crystal  space group  functional  result
Co₄Ni₁₆OsPt₁₉  #87  r²SCAN  highest magnetic moment on any atom 2.24 Bohr magnetons; net magnetization 0.70 T; abs(P(EF)) 57 %; FM stabilisation energy against the most favourable competing order 36 meV per magnetic atom
(101̄4)-oriented sodium bismuth disulfide surface  #166  r²SCAN  E_surf 0.28 J/m^2
La₂BiO₂  #139  r²SCAN  volume per atom 23.7 Å3/atom
aluminum orthoniobate  #109  r²SCAN  volume per atom 10.3 Å3/atom